[PBEsol] α-cristobalite SiO2(101) with 4.9 single silanols per nm², band of the Si-O stretch of OH bonded to Si (mixed with the bend of OH bonded to Si; motion of the slab's own bonds; 5 modes per cell) at the reacting site after the step Hf-O-H* + AlMe3 → Hf-O-AlMe2* + CH4 (earlier: HfCl4 binds at O-H and loses Cl as HCl, then H2O replaces the grafted group's Cl with OH, releasing HCl (three times)), 1.6 nm² cell (remark: the product may have lower forms): ⟨d⟩ of the stretching bonds = 1.627 Å